We ran GGA-PBEsol on tetragonal Fe2InSe2 (space group I4/mmm, no. 139) and found that its magnetic moment is 1.10 Bohr magnetons per atom.
We ran PET-OMAD-S (machine-learned potential) on triclinic Ca2Se3 (space group P-1, no. 2) and found that its E_f is -1.51 eV per atom.
When α-Bi2Se3 (-0.5% uniaxial strain along [11-20]) is calculated with r2SCAN+D3(BJ), the E_strained − E_unstrained is 0.153 meV per atom and the uniaxial tensile stress (negative in compression) is -0.324 GPa.
When trigonal RaHg2P2 (space group P-3m1, no. 164) is calculated with r²SCAN, the atomic volume is 27.0 Å³/atom.
When tetragonal EuIr2Sb2 (space group I4/mmm, no. 139) is calculated with GGA-PBEsol, the atomic volume is 21.9 Å³/atom.
We ran r²SCAN on orthorhombic Fe5Sn2Si (space group Cmmm, no. 65) (+1.5% uniaxial strain along [010]) (remark: not the ground state; doubtful: it relaxed to a cell whose proportions differ from the given one's by over 8%) and found that its magnetic moment is 1.20 Bohr magnetons per atom.
We ran r²SCAN on monoclinic K3Rb3H4Br2 (space group C2, no. 5) and found that its conduction-band effective mass is 0.65 m₀.
When monoclinic TaMoCr2C2 (space group Pm, no. 6) is calculated with HSE, the wavenumber of the lowest-lying optical phonon at the Brillouin zone centre (negative if imaginary) is 127.6 cm^-1.
We ran r²SCAN on tetragonal Hf4MoGe3 (space group I4/mcm, no. 140) and found that its atomic volume is 17.9 Å³/atom.
We ran r²SCAN on orthorhombic LaInHgS3 (space group Cmcm, no. 63) and found that its atomic volume is 28.4 Å³/atom.
When trigonal InGaP2 (space group P3m1, no. 156) (+1.5% biaxial strain in the (0001) plane, other dimensions held) is calculated with GLLB-SC, the reciprocal of the direction-averaged inverse hole effective mass is 0.230 m₀.
We ran PBEsol+DMFT on monoclinic Co4PdMn (space group Cm, no. 8) and found that its largest local d moment surviving at long times in the paramagnet is 2.107 Bohr magnetons, its max. instantaneous d moment is 2.816 Bohr magnetons and its quasiparticle mass enhancement is 2.514.